First-principles data

crystal & symmetry & theory & remark & highest zone-center phonon frequency [cm-1] \\
\hline
CaMg2In2N4 & Cm & GGA-PBEsol & without LO-TO splitting & 663 \\